{"formula": "GaEt3 adsorbed on β-Si3N4(0001) with 6.0 OH and 6.0 NH per nm²", "case": "associative (non-dissociative) adsorption at 0.67 nm⁻²", "xc": "r²SCAN+rVV10", "remark": "the surface is metastable, as it has a lower form", "net charge of the adsorbed species by Bader partitioning [e]": -0.01, "E_vac(after adsorption) − E_vac(before adsorption) [eV]": -0.01}
{"formula": "WF6 adsorbate on the clean (111) surface of rhodium", "case": "associative (non-dissociative) adsorption at 1.01 nm⁻²", "xc": "r²SCAN+rVV10", "net charge of the adsorbed species by Bader partitioning [e]": -0.79, "ΔWF on adsorption [eV]": 1.11}
{"formula": "AlMe2Cl adsorbed on α-cristobalite SiO2(101) with 4.9 Cl per nm²", "case": "associative (non-dissociative) adsorption at 0.61 nm⁻²", "xc": "r²SCAN+rVV10", "remark": "at best metastable, as a reacted form is lower in r2SCAN+rVV10", "net charge of the adsorbed species by Bader partitioning [e]": 0.01, "E_vac(after adsorption) − E_vac(before adsorption) [eV]": 0.03}
{"formula": "HBr on Ru(0001)-(1×1)-H with H in fcc hollow sites", "case": "associative (non-dissociative) adsorption at 0.99 nm⁻²", "xc": "r²SCAN+rVV10", "net charge of the adsorbed species by Bader partitioning [e]": -0.04, "ΔWF on adsorption [eV]": 0.37}
{"formula": "Al/Co-terminated CoAl(110) with adsorbed AlCl2", "xc": "rev-vdW-DF2", "net charge of the adsorbed species by Bader analysis [e]": 0.41, "work function change upon adsorption at one adsorbate per 0.91 nm² [eV]": 0.45, "largest harmonic frequency of the adsorbed species [cm-1]": 537}
{"formula": "surface-bound SiH2F on silicon-terminated Mo3Si(110)", "xc": "rev-vdW-DF2", "net charge of the adsorbed species by Bader analysis [e]": -0.34, "work function change upon adsorption at one adsorbate per 1.35 nm² [eV]": 0.33, "largest harmonic frequency of the adsorbed species [cm-1]": 2086}
{"formula": "Ru(EtCp)2 adsorbed on bare InP(110)", "case": "associative (non-dissociative) adsorption at 0.68 nm⁻²", "xc": "r²SCAN+rVV10", "net charge of the adsorbed species by Bader partitioning [e]": 0.01, "E_vac(after adsorption) − E_vac(before adsorption) [eV]": -0.73}
{"formula": "WF6(ads) on TiN(111) with oxygen termination (1 ML, next nitrogen sites) and an H:O ratio of 1:3 in the terminating layer, H being bound to O", "case": "associative (non-dissociative) adsorption at 1.08 nm⁻²", "xc": "r²SCAN+rVV10", "remark": "an idealized termination", "net charge of the adsorbed species by Bader partitioning [e]": -0.50, "ΔWF on adsorption [eV]": 1.81, "modulus of the adsorbate's Hirshfeld-projected spin magnetic moment [Bohr magnetons]": 0.53}